Simulation summary

Task: estimate the SevenNet-0 (machine-learned potential) result for a neutral Al vacancy (site 3 of 6) in PtNiCu2Al6 [P3m1] (30-atom cell, from the pure elements).
Answer: formation enthalpy 1.3 eV

Q: What does HSE12s give for a Ca2Pt2Ge(100) slab [Fdd2, No. 43] (t_film = 9.7 Å)?
A: The computed E_g is 0.0 eV.

Q: What does PBEsol give for the neutral point defect v_Sb in ordered InAs0.5Sb0.5 [Pmc21, No. 26] (32-atom simulation cell) (remark: doubtful: the moment doesn't fit the electron count, so bands are partly filled on this k-mesh)?
A: The computed energy of the lowest unoccupied state relative to the highest occupied state is 0.000 eV.

Q: What does PBEsol give for a PdAuIn2(110) slab [Fm-3m, No. 225] (t_film = 7.0 Å)?
A: The electronic density of states near the Fermi level (within about 0.2 eV) is 0.323 states/eV per atom.

Task: estimate the r2SCAN result for a UBiTe(101) slab [P4/nmm, No. 129] (t_film = 7.8 Å).
Answer: electronic density of states near the Fermi level (within about 0.2 eV) 0.628 states/eV per atom, spin polarization around the Fermi energy 68.34 % and maximum atom-resolved spin moment 2.815 Bohr magnetons

Q: What does PBEsol give for the point defect Cl_O in cubic perovskite BaFeO3 (substituted fraction x = 1/24)?
A: The electronic density of states near the Fermi level (within about 0.4 eV) is 0.269 states/eV per atom, the spin polarization around the Fermi energy is -32.05 %, the total spin magnetic moment of the cell is 29.25 Bohr magnetons and the maximum atom-resolved spin moment is 3.017 Bohr magnetons.

Task: estimate the mBEEF result for Hf substituting for Zr in Heusler ZrNi2In [Fm-3m] (1 in 8).
Answer: electronic density of states near the Fermi level (within about 0.4 eV) 0.696 states/eV per atom

Task: estimate the r2SCAN result for the point defect Sn_Si in wurtzite-stannite Cu2HgSiSe4 (substituted fraction x = 1/4).
Answer: unit cell dimension a 8.097 Å, b-axis length 6.879 Å, c-axis length 6.635 Å, mean distance between the dopant and its 4 nearest neighbours 2.560 Å and relative variation of the volume per atom 2.388 %